Calculated properties

formula  symmetry  method  optical reflectivity R at 450 nm [%]  optical reflectivity R at 550 nm [%]  optical reflectivity R at 633 nm [%]  optical reflectivity R at 650 nm [%]
Zr<sub>3</sub>RhGa<sub>3</sub>  Cmcm  r²SCAN  43  48  53  55
TbPd2Sn  Fm-3m  r²SCAN  24  53  55  56
Ca2GaSn2  P4/mbm  r²SCAN  51  54  54  53
Ca<sub>4</sub>Pd<sub>2</sub>Au<sub>5</sub>  P2/m  r²SCAN  48  51  52  53
Li<sub>2</sub>PtIn  F-43m  r²SCAN  49  76  81  83
BaNiSn2  R-3m  r²SCAN  42  36  35  36
Mg<sub>4</sub>Pt<sub>15</sub>In  P4/mmm  r²SCAN  66  67  62  62
Ti<sub>4</sub>NbNi<sub>4</sub>P<sub>4</sub>  I4/m  r²SCAN  50  48  49  50
La<sub>4</sub>As<sub>2</sub>SeS  Imma  r2SCAN+rVV10  28  26  17  15
Zr4RhPt  Cmmm  r²SCAN  55  60  64  64
CaZn<sub>2</sub>Ga<sub>3</sub>  Immm  r²SCAN  68  73  73  73
La<sub>5</sub>PSe<sub>4</sub>  I4/mmm  r2SCAN+rVV10  19  17  16  17